DFT results

Calculations on Mg₄TiN₄ (P1̄, no. 2) with r2SCANh yield an enthalpy of formation of -1.19 eV per atom.
With DFT (r2SCAN), we obtain for Ti4VBi2 (I4/mcm) an enthalpy of formation of -0.22 eV per atom.
Calculations on Tb₃CuGa₃ (C2/m, no. 12) with DFT (r2SCAN) yield an enthalpy of formation of -0.66 eV per atom.
Calculations on chalcopyrite BeSiP₂ with DFT (r2SCAN) yield an enthalpy of formation of -0.46 eV per atom.
With DFT (r2SCAN), we obtain for triclinic copper tungstate an enthalpy of formation of -1.79 eV per atom. In experiments on it, the formation enthalpy is -1105 kJ/mol (298 K).
With DFT (r2SCAN), we obtain for LaPtGe (I4₁md, no. 109) an enthalpy of formation of -1.21 eV per atom.
Calculations on barium metasilicate (Pnma, no. 62) with DFT (r2SCAN) yield an enthalpy of formation of -3.22 eV per atom. Experiment gives BaSiO3 (P212121) a formation enthalpy of -1597 kJ/mol (298 K).
With r2SCAN+D4, we obtain for TiS₅ (Cmcm, no. 63) an enthalpy of formation of -0.67 eV per atom.
Calculations on Ti₈GeSi₇ (P1̄, no. 2) with DFT (r2SCAN) yield an enthalpy of formation of -0.77 eV per atom.
Calculations on BaSrCeZrO₆ (P1̄, no. 2) with DFT (r2SCAN) yield an enthalpy of formation of -3.49 eV per atom.
Calculations on K₂PdSe₂ (Immm, no. 71) with r2SCAN+rVV10 yield an enthalpy of formation of -1.05 eV per atom.
Calculations on NbCuGe (P4/nmm, no. 129) with DFT (r2SCAN) yield an enthalpy of formation of -0.34 eV per atom.
Calculations on Ca₇LaN₃ (P3m1, no. 156) with rev-vdW-DF2 yield an enthalpy of formation of -0.72 eV per atom.
With DFT (r2SCAN), we obtain for Dy₃SnC (Pm3̄m, no. 221) an enthalpy of formation of -0.78 eV per atom.
With DFT (r2SCAN), we obtain for CoGa2Al6 (P-62m) an enthalpy of formation of -0.12 eV per atom.
With DFT (r2SCAN), we obtain for GaIrO₄ (I4₁md, no. 109) an enthalpy of formation of -1.35 eV per atom.
With DFT (r2SCAN), we obtain for CoNi₃Si₈ (Pm3̄m, no. 221) an enthalpy of formation of -0.41 eV per atom.
Calculations on Y₂InSe (P6₃/mmc, no. 194) with DFT (r2SCAN) yield an enthalpy of formation of -1.27 eV per atom.
With DFT (r2SCAN), we obtain for Li₉BaZn₃ (C2/m, no. 12) an enthalpy of formation of -0.07 eV per atom.
With DFT (r2SCAN), we obtain for Th₂GeSi (Pmc2₁, no. 26) an enthalpy of formation of -0.75 eV per atom.
With hybrid DFT (HSE06), we obtain for TaNbO4 (P21) an enthalpy of formation of -2.69 eV per atom.
Calculations on Gd2PdP2 (P63/mmc) with DFT (r2SCAN) yield an enthalpy of formation of -1.52 eV per atom.
Calculations on Ge(TeO₃)₂ (P2₁/c, no. 14) with hybrid DFT (HSE06) yield an enthalpy of formation of -1.21 eV per atom.
Calculations on Ti₂NbSb (P4/mmm, no. 123) with DFT (PBEsol) yield an enthalpy of formation of -0.39 eV per atom.
Calculations on famatinite Cu₃SbS₄ with r2SCAN+rVV10 yield an enthalpy of formation of -0.31 eV per atom. As measured, it has a formation enthalpy of -200 kJ/mol (298 K, EMF).
With DFT (r2SCAN), we obtain for SnPN3 (P21) an enthalpy of formation of -0.12 eV per atom.
Calculations on BiCu₃Co₄O₁₂ (Im3̄, no. 204) with r2SCAN+U+rVV10 yield an enthalpy of formation of -0.99 eV per atom.
Calculations on In₄AsP₃ (Amm2, no. 38) with hybrid DFT (HSE06) yield an enthalpy of formation of -0.33 eV per atom.
With DFT (r2SCAN), we obtain for BaZn₂Ge₂ (I4/mmm, no. 139) an enthalpy of formation of -0.45 eV per atom.
With DFT (r2SCAN), we obtain for Sc2Cd3In3 (Pmmm) an enthalpy of formation of -0.36 eV per atom.
Calculations on iridarsenite (IrAs2) (P21/c) with HSEsol yield an enthalpy of formation of -0.69 eV per atom.
Calculations on Mo₁₂Co₁₇ (R3m, no. 160) with DFT (r2SCAN) yield an enthalpy of formation of 0.42 eV per atom.